| Formula | Space group | System | Functional | Result |
|---|---|---|---|---|
| Sc2ZrZnN | P4/mmm | (101) surface, ending in half a plane of ScZr over ScZnN | r2SCAN meta-GGA | outer atoms move out from slab middle (Zr) -0.53 Å; outer atoms move out from slab middle (Sc) -0.44 Å |
| Sr2N | R-3m | (01-111) surface, ending in Sr over Sr, N and Sr | r2SCAN+rVV10 | outer atoms move out from slab middle (Sr) -1.48 Å |
| ScMoO$_4$ | Pbcn, #60 | (010) surface, terminated by 2 O over Mo | r2SCAN+U | outer atoms move out from slab middle (O) 0.01 Å |
| MgVO$_3$ | Cmcm, #63 | (010) surface, terminated by O over MgV | r2SCAN+U | outer atoms move out from slab middle (O) -0.03 Å |
| YWC$_2$ | Pnma, #62 | (101) surface, terminated by Y over C and Y | r2SCAN meta-GGA | outer atoms move out from slab middle (Y) -0.22 Å |
| Cu$_2$MnIn | Fm-3m, #225 | (100) surface, terminated by a half-occupied layer of Cu over MnIn | r2SCAN meta-GGA | outer atoms move out from slab middle (Cu) -0.33 Å |
| UPtAl | P-62m | (10-10) surface, ending in U over Pt | r2SCAN meta-GGA | outer atoms move out from slab middle (U) -0.15 Å |
| Hf$_2$ZrN | Cmmm, #65 | (010) surface, terminated by Hf over ZrN | r2SCAN meta-GGA | outer atoms move out from slab middle (Hf) -0.03 Å |